r²SCAN+U run on CsNiO2 [P6/mmm] finished: magnetic moment per atom = 0.00 μB per atom
HSE06 run on Zr2TiO6 [P4_2/mnm] finished: magnetic moment per atom = 0.00 μB per atom
r2SCAN run on Ta9Mo2Tc9 [Pmmm] finished: magnetic moment per atom = 0.00 μB per atom
r²SCAN+rVV10 run on In2O [P-3m1] finished: magnetic moment per atom = 0.00 μB per atom
r²SCAN+rVV10 run on Ca9Zr5Sn4N18 [C2/m] finished: magnetic moment per atom = 0.00 μB per atom
r2SCAN run on Ba2Pd [P4_2/mnm] finished: magnetic moment per atom = 0.00 μB per atom
r²SCAN+rVV10 run on Mg3AsP [P3m1] finished: magnetic moment per atom = 0.00 μB per atom
r2SCAN run on AcBiO4 [I4_1/amd] finished: magnetic moment per atom = 0.00 μB per atom
r2SCAN run on ZrNb3O6 [R-3] finished: magnetic moment per atom = 0.00 μB per atom
r2SCAN run on MgPd3B [R-3c] finished: magnetic moment per atom = 0.00 μB per atom
r²SCAN0 run on Hf2ZrO6 [I4_1/amd] finished: magnetic moment per atom = 0.00 μB per atom
HSE06 run on LiHg2InS4 [I-42m] finished: magnetic moment per atom = 0.00 μB per atom
r²SCAN+rVV10 run on Mo8BS16Br3 [P-3] finished: magnetic moment per atom = 0.00 μB per atom
r²SCAN0 run on CH2O2F2·HF [P-1] finished: magnetic moment per atom = 0.00 μB per atom
r²SCANh run on CuNi3O4 [I4/mcm] finished: magnetic moment per atom = 0.00 μB per atom
r²SCAN+rVV10 run on D024 ZrPd3 finished: magnetic moment per atom = 0.00 μB per atom